amorphous zinc aluminum indium oxide (Al/(Zn+Al+In) = 0.24, In/(Zn+Al+In) = 0.23)
functional: r2SCAN with HSE06's shift
remark: a learned potential made the glass
index of refraction (n) for 633 nm light: 1.957

amorphous zinc indium silicon oxide (In/(Zn+In+Si) = 0.27, Si/(Zn+In+Si) = 0.2)
functional: r2SCAN with HSE06's shift
remark: a learned potential made the glass
index of refraction (n) for 633 nm light: 1.926

amorphous indium zinc gallium germanium oxide (Zn/(In+Zn+Ga+Ge) = 0.23, Ga/(In+Zn+Ga+Ge) = 0.2, Ge/(In+Zn+Ga+Ge) = 0.07)
functional: r2SCAN with HSE06's shift
remark: a learned potential made the glass
index of refraction (n) for 633 nm light: 2.034

amorphous indium silicon oxide (Si/(In+Si) = 0.28)
functional: r2SCAN with HSE06's shift
remark: a learned potential made the glass
index of refraction (n) for 633 nm light: 1.927

a-ITZO (In:Sn:Zn = 65:24:11)
functional: r2SCAN with HSE06's shift
remark: a learned potential made the glass
index of refraction (n) for 633 nm light: 2.136

a-SiC0.825N0.675 (mass density 2.444 g cm⁻³)
functional: r2SCAN with HSE06's shift
remark: a learned potential made the glass; this method failed a lab check: refractive index
index of refraction (n) for 633 nm light: 2.408

a-SiLaON (37.8 at.% Si, 4.7 at.% La, 7.5 at.% O and 50.1 at.% N)
functional: r2SCAN with HSE06's shift
remark: a learned potential made the glass
index of refraction (n) for 633 nm light: 2.045

amorphous tin zinc gallium oxide (Zn/(Sn+Zn+Ga) = 0.22, Ga/(Sn+Zn+Ga) = 0.07)
functional: r2SCAN with HSE06's shift
remark: a learned potential made the glass
index of refraction (n) for 633 nm light: 2.044